DFT results

We ran PBEsol on HSE06 geometries on Ti(Ga) in cubic GaP (charge 0, spin 1/2, about D2 symmetry, nucleus: Ti with 4 P at 2.42 to 2.43 Å, part of the defect and with the most spin) (remark: not checked against measurements; another electronic state than HSE06's) and found that its ⁴⁷Ti quadrupolar coupling constant is -10.8 MHz. When a nearest-neighbor Ti(Si)–F(i) pair in 4H-SiC (4H polytype, charge 0, spin 1/2, on the quasi-cubic site of Si, about Cs symmetry, nucleus: Ti with 1 F at 1.87 Å, 4 C at 1.99 to 2.20 Å and 3 Si at 2.53 to 2.58 Å, part of the defect and with the most spin) is calculated with DD-PBE0 on HSE06 geometries (remark: not checked against measurements; this charge is never the stable one), the ⁴⁷Ti quadrupolar coupling constant is -21.3 MHz.